Calculated properties

CCSD(T)//ωB97X-D3(BJ) gives the gas-phase dissociative ionization e⁻ + IrMe(CO)2 → IrMe(CO)⁺ + CO + 2 e⁻ (remark: not checked against measurements) a minimum energy thermochemically required for the reaction at 0 K of 9.98 eV.
ωB97M-V//r²SCAN+rVV10 predicts that the reaction OH* + CF3COOH → O2CCF3* + H2O (surface group's replacement) on hydroxylated monoclinic ZrO2(-111), with 4.5 bridging OH per nm² (1.33 nm² cell) (remark: not checked against measurements; a barrierless path may exist; a higher saddle may lie on the way; a lower path may exist; the product isn't quite the equation's; the saddle covers only a later part of the step) has an E_a (relative to the path's starting point) of 0.04 eV, an apparent barrier referenced to separated reactants of -1.75 eV, an activation energy of the reverse reaction starting from the adsorbed products of 0.25 eV and an overall energy barrier including desorption (largest rise from any state to a later one) of 0.99 eV.
harmonic transition-state theory on r²SCAN+rVV10//rev-vdW-DF2 predicts that the reaction MoO(acac)2* → MoO(acac)* + acac* on Mo(110) (acac: acetylacetonate) (remark: the same calculation in rev-vdW-DF2 missed its lab check on barriers; the barrier may be far too high, as the path may not begin at the reactant's lowest pose) has a log10(k_1/s⁻¹), forward step, T = 200 °C of 7.2, a log10(k_1/s⁻¹), forward step, T = 300 °C of 8.4, a log10(k_1/s⁻¹), forward step, T = 400 °C of 9.2 and a log₁₀(k_−1/s⁻¹), reverse step, per site with θ = 1 for each reacting adsorbate, T = 300 °C of -0.2.
ωB97X-D3(BJ) gives gaseous Cu(Me-amd) (Me-amd: N,N'-dimethylacetamidinate) a dipole moment of 0.59 D.
HSE06 gives a vacant Ge site (Va_{Ge}) in zinc-blende Si0.5Ge0.5 (an ordered alloy, charge -1, spin 1/2, about Cs symmetry, nucleus: Si with 4 Ge at 2.40 Å, 4.1 Å from the atom with the most spin, mean of 2 alike) (remark: a lower, rearranged state exists; the state is in doubt; the ground state is unsure; the isotropic part lacks core polarization) an A_iso(²⁹Si) of -11.8 MHz and an anisotropic part b of the silicon-29 hyperfine interaction (where A∥ = a + 2b) of -2.67 MHz.
HSE06 ΔSCF on r²SCAN+rVV10 geometries predicts that an S atom (in CH3O3S; bonded to 3 O and C) of reacted MeSO3H (split into CH3O3S (on Hf) and H (on O)) on amorphous HfO2 with a surface OH density of 6.7 nm⁻² (adsorbate coverage of 0.84 per nm²) (remark: not checked against measurements; one small patch, and a learned potential made the glass; other products may be lower) has a S 2p3/2 CLS (ref.: S bonded to 3 O and C in MeSO3H gas) of -2.10 eV.
transition-state theory on r²SCAN+rVV10 with PBEsol's prefactor predicts that a single Pd adatom at an A step (with a square microfacet) of Pd(111) (remark: this method missed its lab check on barriers; the slab's magnetism may be an artefact) has a jump rate per path over the step edge to the lower terrace at 25 °C of 5.6 s⁻¹, a jump rate per path over the step edge to the lower terrace at 100 °C of 1200 s⁻¹, a jump rate per path over the step edge to the lower terrace at 250 °C of 530000 s⁻¹ and a jump rate per path over the step edge to the lower terrace at 400 °C of 1.5e+07 s⁻¹.
PBEsol on rescaled r²SCAN geometries gives a substrate-free layer, 0.21 nm thick, parallel to the (111) plane of Cu (space group Fm-3m) (1-atomic-layer slab, [10-1] transport direction, 300 K) (remark: not checked against measurements) a Sharvin conductance per unit width with E_F shifted by -0.2 eV of 3.52 G₀/nm, a Sharvin conductance per unit width with E_F shifted by -0.1 eV of 3.56 G₀/nm, a Sharvin conductance per unit width with E_F shifted by +0.1 eV of 3.64 G₀/nm and a Sharvin conductance per unit width with E_F shifted by +0.2 eV of 3.69 G₀/nm.